First-principles data

Within ωB97M-V//r2SCAN+rVV10, the ligand transfer F* + AlCl(CH3)2 → Cl* + AlF(CH3)2, which hands Cl to a top Al atom (originally bonded to 5 F) on α-AlF3(01-12) (CN = 5 site) (surface unit cell of 1.92 nm²) (remark: not checked against measurements; the ligand ends on another atom) is found to have a reaction energy from the deepest bound state found to the separated products of 2.85 eV. the reaction CH3NCCH2* → CH2CNCH2* + H* on Al/Cu-terminated η2-CuAl(001) (axes b < c < a) was studied in optB88-vdW//rev-vdW-DF2 (remark: not checked against measurements), where its reaction energy for separately adsorbed reactants and products equals 0.55 eV. the surface reaction Al(CH3)2Cl* → Al(CH3)2* + Cl* on aluminum-terminated D023-ZrAl3(110) was studied in rev-vdW-DF2 (remark: this method puts whole depositions too far uphill), where its reaction energy for separately adsorbed reactants and products equals 0.02 eV. the reaction Ru(chd)(CO)3* + O* → Ru(CO)3* + cyclo[CH(O)CH2CH2CHCHCH]* on Ru(10-15) (chd: 1,3-cyclohexadiene) was studied in rev-vdW-DF2 (remark: this method puts whole depositions too far uphill), where its reaction energy for separately adsorbed reactants and products equals -0.01 eV. Within r2SCAN+rVV10//rev-vdW-DF2, the reaction Al(N(CH3)2)Cl2* → Al(N(CH3)2)Cl* + Cl* on Al-terminated NiAl(100) (remark: this method puts whole depositions too far uphill) is found to have a reaction energy for separately adsorbed reactants and products of -0.16 eV. the reaction Ir(hfac)(CO)* → Ir(hfac)* + CO* on Ir(100) (hfac: hexafluoroacetylacetonate) was studied in rev-vdW-DF2 (remark: this method puts whole depositions too far uphill; a bond is so stretched that an adsorbate may be little more than its pieces), where its reaction energy for separately adsorbed reactants and products equals 0.02 eV. The reaction CH3* + H* → CH2* + H2(g) (elimination from an adsorbed fragment; the group's H leaves with the other site's H) at two bonded surface atoms (Si-CH3 and C-H) on otherwise H-covered 4H-SiC(11-20) (1.07 nm² cell) was studied in r2SCAN+rVV10 (remark: not checked against measurements), where its reaction energy to separated products at the most favourable site found equals 3.36 eV. The reaction O-Mn(C5H5)* + H2O + H2O → O-Mn(OH)* + CpH + H2O (co-reactant's ligand exchange; following O-H* + MnCp2 → O-Mn(C5H5)* + CpH; the grafted Mn is bonded to one O and one OH of the surface) on α-cristobalite SiO2(101) with 4.9 single silanols per nm² (1.63 nm² cell) was studied in HSE06-D3(BJ)//r2SCAN+rVV10 (remark: not checked against measurements; a second program differs on some of this step's energies; the reference surface isn't in its lowest form; the reference surface relaxed to a lower form), where its E_rxn (separated products vs. separated reactants) equals 0.20 eV, its reaction energy from separated reactants to adsorbed products, before desorption equals -0.93 eV and its ΔE_des for release of both gas-phase products equals 1.13 eV.